Computed values

We ran HSE06 on Cd2STe [R3m] and found that its calculated minimum vertical band gap is 0.867 eV.
When In5AlP6 [#25] is calculated with optB88-vdW (remark: doubtful: it includes the strain energy of another functional's geometry), the enthalpy of formation is -0.29 eV per atom.
We ran HSE06 on Ni2Sn [Fd-3m] and found that its bulk modulus B is 149 GPa.
We ran evGW@r²SCAN on RbBiSTe [#160] and found that its calculated bandgap energy is 2.27 eV.
When HgCdC4N4S4 [#82] (uniaxial [100] strain of +1.5%) is calculated with r2SCAN, the lowest zone-center optical phonon frequency (negative if imaginary) is 28.94 cm⁻¹, the mean clamped-ion dielectric constant is 3.423 and the direction-averaged n(0) is 1.850. In the lab, unstrained HgCdC4N4S4 (I-4) shows a refractive index of 1.7439 (single crystal, at 706.5 nm, along c, 293 K).
When Mo2RuNi [#25] is calculated with PBEsol (remark: without LO-TO splitting), the ω_max(Γ) is 239 cm⁻¹.
We ran HSE06 on SiSn [#8] (remark: doubtful) and found that its calculated minimum vertical band gap is 0.531 eV.
We ran MACE-MPA-0 (machine-learned potential) on Hf5Se [#12] (at the lattice parameters of Hf5Te) (remark: doubtful: it relaxed to a cell whose proportions differ from the given one's by over 8%; without LO-TO splitting) and found that its ω_max(Γ) is 110 cm⁻¹.
We ran SOGGA on KLiO [#216] and found that its CBM effective mass is 0.45 mₑ.
We ran HSE06 on C15 TaV2 [#227] (uniaxial [110] strain of -1%) and found that its average DOS within approximately ±0.2 eV of the Fermi level is 1.192 states/eV per atom and its uniaxial tensile stress (negative in compression) is -0.018 GPa.
When BaMgPt2Al [I-4m2] is calculated with HSE06 (remark: without LO-TO splitting), the ω_max(Γ) is 289 cm⁻¹.
When Al3BP2As2 [#25] is calculated with PET-OMAD-S (machine-learned potential), the enthalpy of formation is -0.27 eV per atom.
We ran MACE-MPA-0 (machine-learned potential) on Sc2Ru4ZnGa [P4/mmm] and found that its second-order elastic constant C44 is 67.87 GPa, its Poisson's ratio (Voigt–Reuss–Hill average) is 0.317, its longitudinal acoustic velocity (polycrystalline average) is 5.155 km/s, its polycrystalline transverse sound velocity is 2.670 km/s and its θD from elastic constants is 358.9 K.
We ran LDA on CaTiF6 [#225] (uniaxial [110] strain of +1%) and found that its strain energy is 0.114 meV atom⁻¹ and its uniaxial tensile stress (negative in compression) is 0.316 GPa.
When Cd2GeO4 [#121] is calculated with r2SCAN, the density ρ is 5.305 g/cm³, the avg. NN distance rNN is 1.881 Å, the unit cell dimension a is 5.388 Å, the lattice parameter c is 7.794 Å and the average Cd-site bond length (4 nearest neighbors) is 2.193 Å. In experiments on Cd2GeO4 (olivine, Pnma), the density is 6.4 g/cm³ (direct density measurement).
We ran r²SCAN+SOC on ScIrCu6 [#225] and found that its enthalpy of formation is -0.03 eV per atom.
We ran PET-OMat-S (machine-learned potential) on MgYPt4 [#216] (remark: without LO-TO splitting) and found that its ω_max(Γ) is 242 cm⁻¹.
When rutile-type CaCl2 is calculated with WC, the calculated minimum vertical band gap is 5.269 eV. In the lab, CaCl2 (Pnnm) shows a band gap of 10.5 eV (single crystal, XPS and quantum yield).
We ran HSE06 on TaMnIr2 [#119] (remark: not the ground state) and found that its second-order elastic constant C13 is 178.5 GPa, its second-order elastic constant C33 is 341.1 GPa, its second-order elastic constant C44 is 110.3 GPa, its max. atomic spin moment ms is 4.117 Bohr magnetons, its Poisson's ratio (Voigt–Reuss–Hill average) is 0.358 and its longitudinal acoustic velocity (polycrystalline average) is 4.553 km/s.
When Cd2Zn2Se3Te [Pm] (+4.5% shear strain between [001] and [010]) is calculated with PBEsol (remark: without LO-TO splitting), the ω_max(Γ) is 209 cm⁻¹.
We ran r²SCAN0 on Ca2AlBiO6 [#87] and found that its calculated minimum vertical band gap is 4.217 eV.
When FeRuRhGe [#216] is calculated with HSE06, the volume per atom is 13.4 Å³ per atom.
When Ti2Sn2Te3SSe4 [#1] ([010]–[001] shear strain: +1.2%) is calculated with SevenNet-l3i5 (machine-learned potential), the strain energy is 0.099 meV atom⁻¹ and the shear stress is 0.074 GPa.
When L12 MnZn3 [#221] is calculated with PBEsol (remark: not the ground state), the net magnetization is 0.59 Bohr magnetons per atom.